[DFT (PBEsol)] ZrTa6C7 [No. 166], P = 4 GPa: change in volume = -1.182 %
[DFT (PBEsol)] TiCrN2 [R-3m], at 4.5 GPa: change in volume = -1.482 %
[DFT (r2SCAN)] Sc3Si2N3O4 [I-4m2], at 5 GPa: change in volume = -1.889 %
[DFT (r2SCAN)] Mg2ScPO2 [I4/mmm], at 16 GPa: change in volume = -10.10 %
[DFT-LDA] TiOF2 [No. 123], P = 4.5 GPa: change in volume = -2.772 %
[PBE+D3(BJ)] Sn3S2Se4 [No. 146], P = 0.5 GPa: change in volume = -1.637 %
[PBE+D3(BJ)] Mo3ReS8 [No. 187], P = 1 GPa: change in volume = -1.812 %
[DFT (PBE)] La2YTi3O9 [P-3m1], at 6 GPa: change in volume = -3.033 %